{"formula": "Σ11 (113)[1-10] symmetric tilt grain boundary in fcc Cu", "case": "tensile test perpendicular to the GB plane at 0 K with fixed in-plane lattice parameters, 22-site bicrystal 2.5 Å wide at its narrowest, GBs 12 Å apart, E_cut = 450 eV", "xc": "r2SCAN", "mean lateral stress (at the highest normal stress, tension positive) [GPa]": 14.0, "shear stress on the boundary plane (at the highest normal stress) [GPa]": 0.0}